Computed values

| compound | system | functional | remark | energy barrier for permeation from the gas phase to the highest saddle point on the most favourable path through the glass [eV] | migration energy E_m (deepest site to the peak of the lowest-barrier path across the glass) [eV] |
|---|---|---|---|---|---|
| compacted SiO2 glass | one Cl2 molecule, at one cell's bottleneck, in a ring of 9 Si and 9 O atoms, centred 1.81 Å from the nearest atom of the undisturbed glass, closest contact Cl to O 2.54 Å | r²SCAN on r²SCAN+rVV10 geometries | not checked against measurements; the glass is a bond-switching model; for the intact gas, which may also react with the glass | 3.79 | 3.05 |
| porous methylated silica glass (SiCOH) containing two CH3 groups per three Si (modeled by Si27C18O45H54) | one CO2 molecule, at one cell's bottleneck, centred 2.5 Å from the nearest atom of the undisturbed glass, closest contact O to H 2.64 Å | PBE0-D3(BJ) on r²SCAN+rVV10 geometries | not checked against measurements; the glass is a bond-switching model; one of the path's saddles is unconfirmed, so the barrier may be too low | -0.24 | 0.11 |